Simulation summary

HSE predicts that 2H-NbLiSe2 has a calculated Eg of 1.11 eV.

r2SCAN+rVV10 predicts that TlCsTe2 (I-4m2, no. 119) has a calculated density of 6.04 g/cc, an energy relative to the most stable decomposition products of 59 meV/atom and a cohesive energy of the solid of 2.68 eV atom⁻¹.

r2SCAN+rVV10 predicts that Au2BaP4 (Fddd, no. 70) has a calculated density of 6.86 g/cc and a cohesive energy of the solid of 4.00 eV atom⁻¹.

the Bethe-Salpeter equation (on r2SCAN's bands) predicts that Ba2OIF (Cmme, no. 67) has a BSE-calculated electron–hole binding energy of the lowest-lying spin-singlet exciton of 0.601 eV.

GGA-PBEsol predicts that LiMgIrGe (F-43m) (wavelength: 532, thickness: 10) has a CIELAB b* of -2, a chroma √(a*² + b*²) of 4, a planar-surface αs of 37 %, a visible light transmittance of a film 10 nm thick of 40 %, a width of the photon-energy interval showing hyperbolic behaviour of 0.00 eV and a reflectance difference between polarizations at 532 nm of 0 points.

r²SCAN gives OsAcN2 (P4/mmm, no. 123) a V/N of 15.3 Å^3/atom.

r2SCAN+rVV10 predicts that Cs2I3Br (C2/m) has a calculated Eg of 1.95 eV.

r2SCAN+rVV10 gives PdGeS (Pca21, no. 29) a formation energy from the elements of -0.51 eV atom⁻¹.

r²SCAN gives Li7Si2 (R-3m) a calculated Eg of 0.00 eV.

r²SCAN gives Rb3N3Br2 (C2/m, no. 12) a net magnetic moment μ of 0.00 μB/atom.

HSE gives WSCl4 (I4, no. 79) a calculated Eg of 2.95 eV.

GGA-PBE gives Pd6SiTe2 (P-62m, no. 189) a net magnetic moment μ of 0.00 μB/atom.

r2SCAN+rVV10 predicts that PdK2Te2 (Immm, no. 71) has a lowest zone-center optical phonon frequency of 20 cm^-1 and a highest zone-centre vibrational frequency including the LO shift of 207 cm^-1.

r²SCAN predicts that GaBe2Ru (Fm-3m, no. 225) has a calculated Eg of 0.00 eV.

r²SCAN gives GaCoIr2 (Fm-3m, no. 225) a calculated Eg of 0.00 eV.

r²SCAN gives Cr2C3N6 (R-3c, no. 167) a V/N of 11.1 Å^3/atom.